DFT results

amorphous InGaZnO4 (cooled at 270 K/ps), In atom (bonded to 5 O; 3.48 Å from the defect) at interstitial H (charge -1; as a hydroxyl; nearest metals Ga at 2.5 Å, In at 2.7 Å, Zn at 3.0 Å, In at 3.4 Å and In at 3.5 Å) by HSE06 on r2SCAN geometries (remark: such values missed their lab check, which had only other elements; a learned potential made the glass; it may ionize in a larger cell; metals trap two of the electrons, and in HSE06 such forms are almost never as stable as charge +1) → ¹¹⁵In nuclear quadrupole coupling constant (C_Q) 316 MHz
4H-SiC, complex of B substituting for C and a native C interstitial, 4H polytype, charge -1, on the C site with 4 Si at 1.89 Å by DFT (r2SCAN) (remark: such values missed their lab check) → initial-state C 1s core-level binding energy shift relative to the pristine crystal for an atom 3.3 Å from the defect center -0.43 eV, C 1s ΔBE (initial state, defective minus perfect crystal, 2-atom average at 3.5 Å from the defect center) -0.30 eV, initial-state C 1s core-level binding energy shift relative to the pristine crystal for an atom 4.6 Å from the defect center -0.60 eV
O vacancy near the SiO2/4H-SiC interface on the polar basal-plane faces, 1.7 Å into the amorphous SiO2 from interface 2, the C face, (000-1), of 4H-SiC against SiO2, at a site bonded to 2 Si by hybrid DFT (HSE06) (remark: one site in one model; shallow levels aren't counted) → most stable defect charge state at the valence-band edge of 4H-SiC 2 e, lowest-formation-energy charge state at the 4H-SiC conduction band minimum -1 e
O vacancy close to the Si(001)/SiO2 interface, 0.0 Å into the Si from interface 1, total charge 0, reaction: Si-Si + H2 → Si-H + H-Si by HSE06 + transition-state theory with a kT/h prefactor (remark: one path at one site in one model; the reactants have a lower arrangement; not checked against measurements) → log10 of the ZPE-corrected forward rate constant in s⁻¹ at 125 °C -5.1, log10 of the ZPE-corrected forward rate constant in s⁻¹ at 400 °C 2.5
Al2O3-covered Al0.25Ga0.75N(0001), Al atom (bonded to 4 O at 1.73 to 1.80 Å; 4.6 Å into the amorphous Al2O3 from the interface at the Ga face (0001) of Al0.25Ga0.75N) in a stack by hybrid DFT (HSE06) (remark: one small model of the interface; the glass has partly ordered) → ground-state Al partial charge from intrinsic atomic orbitals 1.36 e
clean (100)-oriented TiN surface, reaction [C4H9S]* + TiCl4 → Cl* + [C4H9S]TiCl3 at a full inhibitor layer of butanethiol (bound by BuSH → C4H9S* + ½ H2; 5.6 per nm²), less one molecule per cell,, 1.78 nm² cell by rev-vdW-DF2//r2SCAN+rVV10 (remark: not checked against measurements; from a constrained structure, not a true saddle; the reference layer relaxed to a lower form) → apparent activation energy relative to the separated reactants 0.86 eV
otherwise bare Si(001)-2×1 with one Sn atom paired with the first atom in its dimer, reaction Cl* + H* → HCl(g) (recombinative desorption) at neighbouring atoms of two dimers in one row (Si-Cl and Si-H), 2.36 nm² cell by rev-vdW-DF2//r2SCAN+rVV10 (remark: not checked against measurements) → energy of reaction to the separated products 2.49 eV
monoclinic HfO2 in P21/c, C on O's site next to interstitial H, charge 0, spin 1/2, on the O site with 3 Hf at a mean 2.08 Å, about C1 symmetry, nucleus: Hf with 6 O at 2.03 to 2.27 Å and 1 C at 2.30 Å, 2.3 Å from the atom with the most spin by DD-PBE0 on HSE06 geometries (remark: this charge is never the stable one; the isotropic part lacks core polarization) → Hf-177 isotropic HFCC 58.0 MHz, b(¹⁷⁷Hf) in A∥ = a + 2b 5.86 MHz
gas-phase ion-pair formation e⁻ + WO(OMe)2 → W(OMe)2⁺ + O⁻ + e⁻ by B2GP-PLYP-D3(BJ)//ωB97X-D3(BJ) (remark: not checked against measurements) → thermochemical threshold at 0 K 12.70 eV
Hf0.5Zr0.5O2 in the polar orthorhombic Pca2_1 structure with Al replacing 6.25% and Ga replacing 6.25% of the cations, charge-balanced by vacancies on 3.12% of the O sites, stress-free, one quasi-random Hf14Zr14Al2Ga2O62 cell, uniform polarization reversal with oxygen crossing the cation planes, through Pbcm by r2SCAN+rVV10 (remark: not checked against measurements; the polar phase is strongly distorted; includes an atom's hop to another site) → activation barrier for ferroelectric switching 140.2 meV per formula unit, energy offset of the reversed-polarization state from the starting state, without dopant migration 18.9 meV per formula unit, switched charge density along c divided by two (Ps) 77.5 μC/cm²
the reaction Ru(cyclo[C(CHCH3)CHCHCHCH])* → Ru* + cyclo[C(CHCH3)CHCHCHCH]* on Al-terminated RuAl(100) precovered with 7.4 Al per nm², 1.07 nm² cell by optB88-vdW//rev-vdW-DF2 (remark: this method puts whole depositions too far uphill; an adsorbed state may be short-lived) → energy of reaction with all species adsorbed separately 0.92 eV
amorphous phase of In-Ga-Zn-O with 1:1:4 cation stoichiometry, O atom (bonded to 1 Ga and 2 Zn at 1.82 to 1.98 Å), defect-free, quenched sample 1 by r2SCAN with semicore states (remark: such values missed their lab check; a learned potential made the glass; the sign means little, as η is near 1) → ¹⁷O NMR quadrupolar coupling parameter C_Q 4.71 MHz